Calculated properties

According to r2SCAN, Ni2BeP [Fm-3m] has a ΔEf of -0.33 eV/atom. At the PBEsol level, Mg2CdBi2 [P3m1] shows a ΔEf of -0.14 eV/atom. At the r2SCAN level, sodium yttrium carbonate [P6₃/m, No. 176] shows a ΔEf of -2.26 eV/atom. According to r2SCAN, CuNi₂O₃ [C2/m, No. 12] has a ΔEf of -1.01 eV/atom. According to r2SCAN, Nb₃P [I-4, No. 82] has a ΔEf of -0.70 eV/atom. At the r2SCAN level, Cu₇O₈ [P2/m, No. 10] shows a ΔEf of -0.69 eV/atom. At the r2SCAN level, LaCd3As3 [P63/mmc] shows a ΔEf of -0.69 eV/atom. According to PBE, Mg2AuIn2 [Cmmm] has a ΔEf of -0.28 eV/atom. According to r2SCAN, LiV₄C₄ [I4/m, No. 87] has a ΔEf of -0.51 eV/atom. At the r2SCAN level, NaMn₅O₈ [Cm, No. 8] shows a ΔEf of -2.04 eV/atom. At the r2SCAN level, CsSrSb [P4/nmm] shows a ΔEf of -1.00 eV/atom. At the r2SCAN level, Na₃Y₃C₂Cl₄ [P-3m1, No. 164] shows a ΔEf of -1.58 eV/atom. At the r²SCAN+U level, K₄Co₃FeO₈ [P4mm, No. 99] shows a ΔEf of -1.51 eV/atom. At the r²SCAN+rVV10 level, Rb2Be2PtSe4 [C2/m] shows a ΔEf of -1.00 eV/atom. At the rev-vdW-DF2 level, BiInS₃ [Pnma, No. 62] shows a ΔEf of -0.52 eV/atom. According to r2SCAN, Au₂InBi [P-6m2, No. 187] has a ΔEf of -0.14 eV/atom.